crystal & system & method & remark & result \\
\hline
indium gallium oxide (amorphous, 1 In per 2 Ga) & O atom (bonded to 3 Ga; 2.91 Å from the defect) at an O vacancy (charge +2; the missing O was bonded to 3 Ga; nearest metals Ga at 2.1 Å, Ga at 2.4 Å, Ga at 2.5 Å, In at 3.2 Å and Ga at 3.3 Å) & r²SCAN & not checked against measurements; a learned potential made the glass; without the cell's charged background, about 0.2 eV higher per unit of positive charge; with the core hole its sign may differ & initial-state ΔBE(O 1s) vs. the O mean in the defect-free film 0.68 eV; initial-state contribution to the O 1s binding energy shift, referenced to the same atom with no defect present 0.50 eV \\
amorphous indium gallium zinc oxide with an atomic ratio of In:Ga:Zn = 4:1:1 & O atom (bonded to 4 In; 3.97 Å from the defect) at interstitial H (charge +1; as a hydroxyl; nearest metals Ga at 2.6 Å, In at 2.6 Å, In at 2.8 Å, In at 3.0 Å and In at 3.3 Å) & r²SCAN & not checked against measurements; a learned potential made the glass; the structure isn't a minimum in HSE06; includes a lasting rearrangement of the glass; without the cell's charged background, about 0.2 eV higher per unit of positive charge; with the core hole its sign may differ & initial-state ΔBE(O 1s) vs. the O mean in the defect-free film -0.10 eV; initial-state contribution to the O 1s binding energy shift, referenced to the same atom with no defect present 0.07 eV \\
amorphous indium gallium zinc oxide with an atomic ratio of In:Ga:Zn = 2:1:3 & O atom (bonded to 1 In, 1 Ga and 1 Zn; to 2 In and 2 Zn without the defect; 2.69 Å from the defect) at an O vacancy (charge +2; the missing O was bonded to 1 Ga and 2 Zn; nearest metals Zn at 2.0 Å, Ga at 2.4 Å, Zn at 2.7 Å, Zn at 2.8 Å and Ga at 3.3 Å) & r²SCAN & not checked against measurements; a learned potential made the glass; includes a lasting rearrangement of the glass; without the cell's charged background, about 0.2 eV higher per unit of positive charge; with the core hole its sign may differ & initial-state ΔBE(O 1s) vs. the O mean in the defect-free film 0.24 eV; initial-state contribution to the O 1s binding energy shift, referenced to the same atom with no defect present -0.13 eV \\
low-density a-InGaZnO4 (ρ = 4.75 g/cm³) & O atom (bonded to 1 In, 1 Ga and 1 Zn; 3.31 Å from the defect) at an O vacancy with one H 4.3 Å away (charge +1; as H on metal; the missing O was bonded to 2 In and 1 Ga; the metals nearest to the vacant site are Ga at 1.9 Å, In at 2.4 Å, In at 2.9 Å, Zn at 3.3 Å and Zn at 4.0 Å) & r²SCAN & not checked against measurements; a learned potential made the glass; without the cell's charged background, about 0.2 eV higher per unit of positive charge; with the core hole its sign may differ & initial-state ΔBE(O 1s) vs. the O mean in the defect-free film 0.27 eV; initial-state contribution to the O 1s binding energy shift, referenced to the same atom with no defect present 0.01 eV \\
amorphous indium gallium zinc oxide with an atomic ratio of In:Ga:Zn = 1:4:1 & O atom (neighbours Ga at 1.85 Å (which has 4 O), Ga at 1.86 Å (4 O), In at 2.23 Å (5 O); 2.84 Å from the defect) at an O vacancy holding one H (charge +1; as H on metal; the missing O was bonded to 1 In and 2 Ga; nearest metals Ga at 2.1 Å, In at 2.5 Å, Ga at 2.6 Å, Ga at 3.2 Å and Ga at 3.4 Å) & r²SCAN & not checked against measurements; a learned potential made the glass; without the cell's charged background, about 0.2 eV higher per unit of positive charge; with the core hole its sign may differ & initial-state ΔBE(O 1s) vs. the O mean in the defect-free film 0.65 eV; initial-state contribution to the O 1s binding energy shift, referenced to the same atom with no defect present 0.34 eV \\
gallium zinc oxide (amorphous, 2 Ga per 1 Zn) & O vacancy holding one H (charge -1; with two electrons trapped on metals) & r²SCAN & not checked against measurements; a learned potential made the glass; without the cell's charged background, about 0.2 eV higher per unit of positive charge; with the core hole its sign may differ; some sites may ionize in a larger cell; some sites include a lasting rearrangement of the glass & initial-state O 1s ⟨EB(with defect) − EB(without defect)⟩ over the same O atoms within 4 Å of the defect (average of 26 sites) -0.10 eV; minimum over 26 defect sites of the mean initial-state O 1s core-level binding-energy shift of O atoms within 4 Å of the defect, relative to the same atoms without the defect -0.25 eV; highest of 26 per-site averages of the initial-state O 1s XPS binding energy shift for oxygen within 4 Å of the defect, with respect to the same atoms in its absence 0.19 eV \\
gallium zinc oxide (amorphous, 5 Ga per 1 Zn) & O atom (bonded to 2 Ga and 1 Zn; 3.70 Å from the defect) at interstitial H (charge -1; as a hydroxyl; nearest metals Ga at 2.4 Å, Zn at 2.5 Å, Zn at 2.5 Å, Ga at 2.6 Å and Ga at 2.7 Å) & r²SCAN & not checked against measurements; a learned potential made the glass; metals trap two of the electrons; includes a lasting rearrangement of the glass; without the cell's charged background, about 0.2 eV higher per unit of positive charge; with the core hole its sign may differ & initial-state ΔBE(O 1s) vs. the O mean in the defect-free film 0.20 eV; initial-state contribution to the O 1s binding energy shift, referenced to the same atom with no defect present 0.05 eV \\
Ga2O3 with an amorphous structure & O atom (bonded to 3 Ga; 3.63 Å from the defect) at an O vacancy (charge 0; the missing O was bonded to 3 Ga; nearest metals Ga at 1.4 Å, Ga at 1.6 Å, Ga at 2.3 Å, Ga at 3.1 Å and Ga at 3.6 Å) & r²SCAN & not checked against measurements; a learned potential made the glass; with the core hole its sign may differ & initial-state ΔBE(O 1s) vs. the O mean in the defect-free film -0.30 eV; initial-state contribution to the O 1s binding energy shift, referenced to the same atom with no defect present 0.07 eV \\
amorphous In-Ga-Zn oxide (In:Ga:Zn = 1:3:6) & O atom (bonded to 1 In, 1 Ga and 2 Zn; 2.68 Å from the defect) at an O vacancy holding one H (charge -1; as H on metal; the missing O was bonded to 3 In and 1 Zn; nearest metals In at 2.1 Å, Zn at 2.3 Å, In at 2.4 Å, In at 2.4 Å and In at 3.1 Å) & r²SCAN & not checked against measurements; a learned potential made the glass; it may ionize in a larger cell; metals trap two of the electrons, and in HSE06 such forms are almost never as stable as charge +1; without the cell's charged background, about 0.2 eV higher per unit of positive charge; with the core hole its sign may differ & initial-state ΔBE(O 1s) vs. the O mean in the defect-free film -0.04 eV; initial-state contribution to the O 1s binding energy shift, referenced to the same atom with no defect present -0.08 eV \\
amorphous In-Ga oxide (In:Ga = 1:1) & O atom (bonded to 1 In and 2 Ga; to 1 In and 3 Ga without the defect; 3.74 Å from the defect) at interstitial H (charge -1; as a hydroxyl; nearest metals In at 2.5 Å, In at 2.5 Å, In at 2.6 Å, In at 2.8 Å and Ga at 3.0 Å) & r²SCAN & not checked against measurements; a learned potential made the glass; metals trap two of the electrons, and in HSE06 such forms are almost never as stable as charge +1; includes a lasting rearrangement of the glass; without the cell's charged background, about 0.2 eV higher per unit of positive charge; with the core hole its sign may differ & initial-state ΔBE(O 1s) vs. the O mean in the defect-free film -0.32 eV; initial-state contribution to the O 1s binding energy shift, referenced to the same atom with no defect present 0.12 eV \\
indium gallium oxide (amorphous, 2 In per 1 Ga) & O atom (bonded to 3 In and 1 Ga; 2.36 Å from the defect) at an O vacancy holding two H (charge 0; as two H on metals; the missing O was bonded to 2 In and 2 Ga; nearest metals In at 1.9 Å, Ga at 2.1 Å, In at 2.1 Å, Ga at 2.9 Å and Ga at 3.4 Å) & r²SCAN & not checked against measurements; a learned potential made the glass; includes a lasting rearrangement of the glass; with the core hole its sign may differ & initial-state ΔBE(O 1s) vs. the O mean in the defect-free film 0.12 eV; initial-state contribution to the O 1s binding energy shift, referenced to the same atom with no defect present 0.18 eV \\
amorphous In-Ga-Zn oxide (In:Ga:Zn = 3:2:1) & O atom (neighbours Ga at 1.82 Å (which has 4 O), Ga at 1.88 Å (5 O), In at 2.10 Å (5 O); 3.81 Å from the defect) at an O vacancy holding one H (charge -1; as H on metal; the missing O was bonded to 2 In, 1 Ga and 1 Zn; nearest metals Zn at 1.8 Å, Ga at 2.0 Å, In at 2.2 Å, In at 2.6 Å and In at 3.3 Å) & r²SCAN & not checked against measurements; a learned potential made the glass; it may ionize in a larger cell; metals trap two of the electrons, and in HSE06 such forms are almost never as stable as charge +1; includes a lasting rearrangement of the glass; without the cell's charged background, about 0.2 eV higher per unit of positive charge; with the core hole its sign may differ & initial-state ΔBE(O 1s) vs. the O mean in the defect-free film 0.06 eV; initial-state contribution to the O 1s binding energy shift, referenced to the same atom with no defect present -0.54 eV \\
amorphous indium gallium zinc oxide with an atomic ratio of In:Ga:Zn = 1:2:1 & O atom (neighbours Zn at 1.96 Å (which has 4 O), Ga at 1.97 Å (5 O), Ga at 1.97 Å (5 O); 2.56 Å from the defect) at an O vacancy holding one H (charge +1; as H on metal; the missing O was bonded to 1 In and 2 Zn; nearest metals Zn at 1.9 Å, In at 1.9 Å, Zn at 1.9 Å, Ga at 3.5 Å and Ga at 3.7 Å) & r²SCAN & not checked against measurements; a learned potential made the glass; includes a lasting rearrangement of the glass; without the cell's charged background, about 0.2 eV higher per unit of positive charge; with the core hole its sign may differ & initial-state ΔBE(O 1s) vs. the O mean in the defect-free film 0.07 eV; initial-state contribution to the O 1s binding energy shift, referenced to the same atom with no defect present 0.46 eV \\
indium zinc oxide (amorphous, 2 In per 1 Zn) & O atom (bonded to 3 In and 1 Zn; 2.66 Å from the defect) at an O vacancy holding one H (charge +1; as H on metal; the missing O was bonded to 4 In; nearest metals In at 1.9 Å, In at 2.1 Å, In at 2.4 Å, In at 2.6 Å and In at 3.3 Å) & r²SCAN & not checked against measurements; a learned potential made the glass; without the cell's charged background, about 0.2 eV higher per unit of positive charge; with the core hole its sign may differ & initial-state ΔBE(O 1s) vs. the O mean in the defect-free film -0.12 eV; initial-state contribution to the O 1s binding energy shift, referenced to the same atom with no defect present 0.03 eV \\
amorphous indium gallium zinc oxide with an atomic ratio of In:Ga:Zn = 1:3:2 & O atom (bonded to 2 In and 2 Ga; 2.86 Å from the defect) at interstitial H (charge +1; as a hydroxyl; nearest metals Ga at 2.5 Å, Ga at 2.5 Å, Ga at 3.3 Å, Zn at 3.4 Å and Ga at 3.5 Å) & r²SCAN & not checked against measurements; a learned potential made the glass; without the cell's charged background, about 0.2 eV higher per unit of positive charge; with the core hole its sign may differ & initial-state ΔBE(O 1s) vs. the O mean in the defect-free film 0.40 eV; initial-state contribution to the O 1s binding energy shift, referenced to the same atom with no defect present -0.07 eV \\
amorphous In-Ga-Zn oxide (In:Ga:Zn = 5:1:6) & O atom (bonded to 3 In and 1 Zn; 3.90 Å from the defect) at an O vacancy (charge 0; the missing O was bonded to 4 Zn; nearest metals Zn at 1.6 Å, Zn at 1.6 Å, Zn at 1.7 Å, Zn at 2.1 Å and Ga at 3.5 Å) & r²SCAN & not checked against measurements; a learned potential made the glass; with the core hole its sign may differ & initial-state ΔBE(O 1s) vs. the O mean in the defect-free film -0.46 eV; initial-state contribution to the O 1s binding energy shift, referenced to the same atom with no defect present -0.08 eV \\
amorphous indium gallium zinc oxide with an atomic ratio of In:Ga:Zn = 10:1:1 & O atom (bonded to 3 In and 1 Zn; 3.32 Å from the defect) at an O vacancy holding two H (charge +2; as one H on metal and a hydroxyl; the missing O was bonded to 2 Ga and 1 Zn; nearest metals Ga at 1.8 Å, Zn at 1.9 Å, Ga at 2.8 Å, Ga at 3.2 Å and In at 3.5 Å) & r²SCAN & not checked against measurements; a learned potential made the glass; without the cell's charged background, about 0.2 eV higher per unit of positive charge; with the core hole its sign may differ & initial-state ΔBE(O 1s) vs. the O mean in the defect-free film 0.08 eV; initial-state contribution to the O 1s binding energy shift, referenced to the same atom with no defect present -0.02 eV \\
amorphous indium gallium zinc oxide with an atomic ratio of In:Ga:Zn = 4:2:3 & O atom (bonded to 1 In, 1 Ga and 1 Zn; 3.92 Å from the defect) at an O vacancy holding two H (charge 0; as two H on metals; the missing O was bonded to 1 In, 1 Ga and 2 Zn; nearest metals Ga at 1.6 Å, Zn at 1.9 Å, In at 2.5 Å, Zn at 2.7 Å and Zn at 3.4 Å) & r²SCAN & not checked against measurements; a learned potential made the glass; with the core hole its sign may differ & initial-state ΔBE(O 1s) vs. the O mean in the defect-free film -0.18 eV; initial-state contribution to the O 1s binding energy shift, referenced to the same atom with no defect present -0.09 eV \\
amorphous In-Ga oxide (In:Ga = 3:1) & O atom (bonded to 4 In; 2.83 Å from the defect) at an O vacancy holding one H (charge +1; as H on metal; the missing O was bonded to 4 In; nearest metals In at 2.2 Å, In at 2.3 Å, In at 2.3 Å, In at 2.4 Å and In at 3.6 Å) & r²SCAN & not checked against measurements; a learned potential made the glass; without the cell's charged background, about 0.2 eV higher per unit of positive charge; with the core hole its sign may differ & initial-state ΔBE(O 1s) vs. the O mean in the defect-free film 0.48 eV; initial-state contribution to the O 1s binding energy shift, referenced to the same atom with no defect present 0.19 eV \\
amorphous indium gallium zinc oxide with an atomic ratio of In:Ga:Zn = 2:1:2 & O atom (bonded to 1 In, 1 Ga and 1 Zn; 3.67 Å from the defect) at interstitial H (charge +1; as a hydroxyl; nearest metals In at 2.6 Å, Zn at 2.7 Å, In at 2.7 Å, Ga at 2.7 Å and In at 3.0 Å) & r²SCAN & not checked against measurements; a learned potential made the glass; without the cell's charged background, about 0.2 eV higher per unit of positive charge; with the core hole its sign may differ & initial-state ΔBE(O 1s) vs. the O mean in the defect-free film -0.23 eV; initial-state contribution to the O 1s binding energy shift, referenced to the same atom with no defect present 0.04 eV \\
indium zinc oxide (amorphous, 5 In per 1 Zn) & O atom (bonded to 3 In; 3.28 Å from the defect) at an O vacancy (charge 0; the missing O was bonded to 4 In; nearest metals In at 1.9 Å, In at 1.9 Å, In at 2.3 Å, In at 2.4 Å and In at 3.8 Å) & r²SCAN & not checked against measurements; a learned potential made the glass; it may ionize in a larger cell; with the core hole its sign may differ & initial-state ΔBE(O 1s) vs. the O mean in the defect-free film 0.09 eV; initial-state contribution to the O 1s binding energy shift, referenced to the same atom with no defect present -0.04 eV \\
amorphous indium gallium zinc oxide with an atomic ratio of In:Ga:Zn = 2:3:1 & O atom (bonded to 1 In and 2 Ga; 3.19 Å from the defect) at interstitial H (charge +1; as a hydroxyl; nearest metals Ga at 2.5 Å, In at 2.6 Å, In at 2.8 Å, In at 2.8 Å and In at 3.1 Å) & r²SCAN & not checked against measurements; a learned potential made the glass; without the cell's charged background, about 0.2 eV higher per unit of positive charge; with the core hole its sign may differ & initial-state ΔBE(O 1s) vs. the O mean in the defect-free film 0.31 eV; initial-state contribution to the O 1s binding energy shift, referenced to the same atom with no defect present 0.14 eV \\
gallium zinc oxide (amorphous, 1 Ga per 1 Zn) & O atom (bonded to 2 Ga and 2 Zn; 3.73 Å from the defect) at an O vacancy holding one H (charge -1; as H on metal; the missing O was bonded to 1 Ga and 3 Zn; nearest metals Zn at 1.7 Å, Zn at 1.9 Å, Ga at 2.2 Å, Zn at 2.6 Å and Ga at 3.2 Å) & r²SCAN & not checked against measurements; a learned potential made the glass; metals trap two of the electrons; without the cell's charged background, about 0.2 eV higher per unit of positive charge; with the core hole its sign may differ & initial-state ΔBE(O 1s) vs. the O mean in the defect-free film -0.16 eV; initial-state contribution to the O 1s binding energy shift, referenced to the same atom with no defect present -0.16 eV \\
indium zinc oxide (amorphous, 1 In per 1 Zn) & O atom (bonded to 3 In and 1 Zn; 3.31 Å from the defect) at an O vacancy holding two H (charge 0; as two H on metals; the missing O was bonded to 2 In and 2 Zn; nearest metals Zn at 2.0 Å, In at 2.1 Å, Zn at 2.5 Å, In at 2.7 Å and In at 3.4 Å) & r²SCAN & not checked against measurements; a learned potential made the glass; the structure isn't a minimum in HSE06; with the core hole its sign may differ & initial-state ΔBE(O 1s) vs. the O mean in the defect-free film 0.17 eV; initial-state contribution to the O 1s binding energy shift, referenced to the same atom with no defect present 0.02 eV \\
amorphous In-Ga-Zn oxide (In:Ga:Zn = 5:1:3) & O atom (bonded to 3 In and 2 Zn; to 2 In and 2 Zn without the defect; 2.80 Å from the defect) at an O vacancy with one H 3.7 Å away (charge +1; as H on metal; the missing O was bonded to 3 In and 1 Zn; the metals nearest to the vacant site are Zn at 1.6 Å, In at 2.1 Å, In at 2.6 Å, Zn at 3.0 Å and In at 3.0 Å) & r²SCAN & not checked against measurements; a learned potential made the glass; without the cell's charged background, about 0.2 eV higher per unit of positive charge; with the core hole its sign may differ & initial-state ΔBE(O 1s) vs. the O mean in the defect-free film 0.42 eV; initial-state contribution to the O 1s binding energy shift, referenced to the same atom with no defect present 0.42 eV \\
indium gallium oxide (amorphous, 1 In per 5 Ga) & O atom (bonded to 2 In and 1 Ga; to 2 In and 2 Ga without the defect; 2.42 Å from the defect) at an O vacancy holding two H (charge +2; as one H on metal and a hydroxyl; the missing O was bonded to 3 Ga; nearest metals Ga at 1.9 Å, Ga at 2.2 Å, Ga at 2.3 Å, In at 3.5 Å and Ga at 3.7 Å) & r²SCAN & not checked against measurements; a learned potential made the glass; without the cell's charged background, about 0.2 eV higher per unit of positive charge; with the core hole its sign may differ & initial-state ΔBE(O 1s) vs. the O mean in the defect-free film -0.08 eV; initial-state contribution to the O 1s binding energy shift, referenced to the same atom with no defect present 0.01 eV \\
indium zinc oxide (amorphous, 1 In per 5 Zn) & O atom (bonded to 4 Zn; 2.93 Å from the defect) at an O vacancy (charge +2; the missing O was bonded to 4 Zn; nearest metals Zn at 1.9 Å, Zn at 1.9 Å, Zn at 2.1 Å, Zn at 2.3 Å and Zn at 3.4 Å) & r²SCAN & not checked against measurements; a learned potential made the glass; includes a lasting rearrangement of the glass; without the cell's charged background, about 0.2 eV higher per unit of positive charge; with the core hole its sign may differ & initial-state ΔBE(O 1s) vs. the O mean in the defect-free film 0.48 eV; initial-state contribution to the O 1s binding energy shift, referenced to the same atom with no defect present 0.11 eV \\
gallium zinc oxide (amorphous, 1 Ga per 2 Zn) & O atom (bonded to 4 Zn; 2.68 Å from the defect) at an O vacancy holding two H (charge 0; as two H on metals; the missing O was bonded to 1 Ga and 3 Zn; nearest metals Ga at 1.7 Å, Zn at 2.2 Å, Zn at 2.4 Å, Zn at 2.5 Å and Zn at 3.3 Å) & r²SCAN & not checked against measurements; a learned potential made the glass; includes a lasting rearrangement of the glass; with the core hole its sign may differ & initial-state ΔBE(O 1s) vs. the O mean in the defect-free film -0.15 eV; initial-state contribution to the O 1s binding energy shift, referenced to the same atom with no defect present -0.06 eV \\
gallium zinc oxide (amorphous, 1 Ga per 5 Zn) & O atom (bonded to 3 Zn; to 1 Ga and 3 Zn without the defect; 2.12 Å from the defect) at interstitial H (charge -1; as a hydroxyl; nearest metals Ga at 2.4 Å, Zn at 2.4 Å, Zn at 2.8 Å, Zn at 3.0 Å and Zn at 3.1 Å) & r²SCAN & not checked against measurements; a learned potential made the glass; metals trap two of the electrons, and in HSE06 such forms are almost never as stable as charge +1; includes a lasting rearrangement of the glass; without the cell's charged background, about 0.2 eV higher per unit of positive charge; with the core hole its sign may differ & initial-state ΔBE(O 1s) vs. the O mean in the defect-free film -0.74 eV; initial-state contribution to the O 1s binding energy shift, referenced to the same atom with no defect present -1.11 eV \\
amorphous indium gallium zinc oxide with an atomic ratio of In:Ga:Zn = 3:1:2 & O atom (bonded to 1 In, 1 Ga and 2 Zn; 2.91 Å from the defect) at an O vacancy (charge +2; the missing O was bonded to 2 In, 1 Ga and 1 Zn; nearest metals In at 2.0 Å, Ga at 2.1 Å, In at 2.6 Å, Zn at 2.8 Å and Zn at 3.2 Å) & r²SCAN & not checked against measurements; a learned potential made the glass; includes a lasting rearrangement of the glass; without the cell's charged background, about 0.2 eV higher per unit of positive charge; with the core hole its sign may differ & initial-state ΔBE(O 1s) vs. the O mean in the defect-free film 0.55 eV; initial-state contribution to the O 1s binding energy shift, referenced to the same atom with no defect present 0.33 eV \\
indium zinc oxide (amorphous, 1 In per 2 Zn) & O atom (bonded to 2 In and 2 Zn; 3.47 Å from the defect) at an O vacancy holding one H (charge +1; as H on metal; the missing O was bonded to 1 In and 3 Zn; nearest metals Zn at 1.9 Å, Zn at 1.9 Å, In at 2.4 Å, Zn at 2.8 Å and In at 3.0 Å) & r²SCAN & not checked against measurements; a learned potential made the glass; includes a lasting rearrangement of the glass; without the cell's charged background, about 0.2 eV higher per unit of positive charge; with the core hole its sign may differ & initial-state ΔBE(O 1s) vs. the O mean in the defect-free film 0.01 eV; initial-state contribution to the O 1s binding energy shift, referenced to the same atom with no defect present -0.04 eV \\